monoclinic AuBa6Zn2 [C2/m, monoclinic] / r2SCAN meta-GGA / volume 44.3 Å^3/atom
orthorhombic Co3Ga4Zr2 [Fmmm, orthorhombic] / r2SCAN meta-GGA / bulk modulus B_0 130 GPa
triclinic CoCu6F12 [P-1, triclinic] / r2SCAN+U / plasma energy ħω_p 0.70 eV / √⟨v_F²⟩ 0.77 ×10⁵ m/s / electrical resistivity times electron MFP 81.5 ×10⁻¹⁶ Ω m² / minimum plasma energy ħω_p 0.50 eV / maximum Drude plasma frequency 0.85 eV / ρλ product along the best axis 57.1 ×10⁻¹⁶ Ω m²
tetragonal GaZn2Zr2 [P4/mbm, tetragonal] / r2SCAN meta-GGA / mean imaginary dielectric constant ε₂ due to interband transitions at wavelengths of 800 to 2500 nm 26
BaRh2SnSb [P4/nmm] / r2SCAN meta-GGA / maximum integrated spin magnetization within an atomic sphere 0.35 μ_B
tetragonal CaGe2MnRu [I-4m2, tetragonal] / r2SCAN meta-GGA / E_form -0.53 eV atom⁻¹
TlCoUS3 [Cmcm] / r2SCAN meta-GGA / plasma energy ħω_p 1.55 eV / √⟨v_F²⟩ 2.83 ×10⁵ m/s / electrical resistivity times electron MFP 62.0 ×10⁻¹⁶ Ω m² / minimum plasma energy ħω_p 0.23 eV / maximum Drude plasma frequency 1.97 eV / ρλ product along the best axis 41.3 ×10⁻¹⁶ Ω m²
Ba4GaAs4 [P42/nmc] / r2SCAN+rVV10 / Ba-site V_zz -4.76 ×10²¹ V/m² / barium electric field gradient (EFG) asymmetry parameter 0.88 / magnitude of e²qQ/h at the Ba site 27.2 MHz / position of the highest-frequency peak in the barium NQR spectrum 15.2 MHz / Ga-site V_zz 0.79 ×10²¹ V/m² / gallium electric field gradient (EFG) asymmetry parameter 0.00
tetragonal AmFrSe4 [P4/nbm, tetragonal] / r2SCAN+rVV10 / current spin polarisation P 18 %
Ba(H2Se)(SeH)2 [Pmc21] / r2SCAN+rVV10 shifted to the HSE06 gap / direct optical absorption onset E_onset at 1 μm⁻¹ 4.12 eV / calculated absorption threshold measured from the band-gap energy 0.12 eV / direct optical absorption onset E_onset at 10 μm⁻¹ 4.37 eV / direct-transition absorption coefficient α(589 nm) 0.00 per μm / ideal PCE at 0.5 μm absorber thickness (direct transitions only) 0.0 %
triclinic C14H18N2OS [P-1, triclinic] / r2SCAN+rVV10 / C 2p orbital occupancy per atom 2.8 / DOS-weighted average of E − E_VBM over occupied C 2p states -4.86 eV / H 1s orbital occupancy per atom 0.7 / DOS-weighted average of E − E_VBM over occupied H 1s states -5.44 eV / O 2p orbital occupancy per atom 4.6 / DOS-weighted average of E − E_VBM over occupied O 2p states -3.80 eV
MnHCO3 [P21/c] / HSE06 hybrid DFT / calculated band gap E_g 3.16 eV